Simulation summary

Q: What does r2SCAN give for TaW5Mo4 (space group P4/mmm) (remark: doubtful)?
A: The DOS near E<sub>F</sub> (about ±0.2 eV) is 0.498 states/eV per atom.

Task: estimate the r2SCAN result for Ta<sub>2</sub>Ir<sub>5</sub>Rh (space group Amm2).
Answer: DOS near E<sub>F</sub> (about ±0.2 eV) 0.369 states/eV per atom

Q: What does rSCAN give for fluorite-type PtSn<sub>2</sub> (+6.75% shear deformation between [110] and [001])?
A: The DOS near E<sub>F</sub> (about ±0.2 eV) is 0.335 states/eV per atom, the ⟨v<sub>F</sub>⟩ is 8.704 10⁵ m/s, the E(ε) − E(0) is 8.868 meV per atom and the shear stress σ<sub>s</sub> is 1.864 GPa.

Q: What does LDA give for Mg2Cu (space group P-3m1) (on the lattice of Al2Cu)?
A: The DOS near E<sub>F</sub> (about ±0.2 eV) is 0.317 states/eV per atom.

Q: What does WC give for ScP (space group P-6m2) (+3% uniaxial strain along [11-20], other dimensions held)?
A: The DOS near E<sub>F</sub> (about ±0.2 eV) is 0.185 states/eV per atom and the ⟨v<sub>F</sub>⟩ is 3.902 10⁵ m/s.

Task: estimate the PBEsol result for PbHgS<sub>2</sub> (space group P4/mmm) (with the lattice vectors of PbCdS<sub>2</sub>).
Answer: DOS near E<sub>F</sub> (about ±0.2 eV) 0.226 states/eV per atom and ⟨v<sub>F</sub>⟩ 7.259 10⁵ m/s

Task: estimate the PBEsol result for TlRuCrO6 (space group P312).
Answer: DOS near E<sub>F</sub> (about ±0.2 eV) 0.748 states/eV per atom, spin polarization around the Fermi energy 9.02 % and largest single-site spin moment (m<sub>max</sub>) 1.336 Bohr magnetons

Task: estimate the AM05 result for CrB-type NbB (space group Cmcm) (+1.5% biaxial strain in the (001) plane).
Answer: DOS near E<sub>F</sub> (about ±0.2 eV) 0.260 states/eV per atom and ⟨v<sub>F</sub>⟩ 5.665 10⁵ m/s

Task: estimate the LDA result for eta2-AlCu (space group C2/m).
Answer: DOS near E<sub>F</sub> (about ±0.2 eV) 0.211 states/eV per atom

Q: What does r2SCAN+SOC give for Pd<sub>5</sub>Cd (space group C2/m)?
A: The DOS near E<sub>F</sub> (about ±0.2 eV) is 1.282 states/eV per atom.

Q: What does rev-vdW-DF2 give for 1T-PtSe<sub>2</sub>?
A: The DOS near E<sub>F</sub> (about ±0.2 eV) is 0.280 states/eV per atom and the ⟨v<sub>F</sub>⟩ is 4.246 10⁵ m/s.

Q: What does PBEsol give for MoRuCo (space group Amm2) (-1% biaxial strain in the (001) plane)?
A: The DOS near E<sub>F</sub> (about ±0.2 eV) is 0.942 states/eV per atom, the E(ε) − E(0) is 4.526 meV per atom and the average in-plane stress (tensile positive) is -5.780 GPa.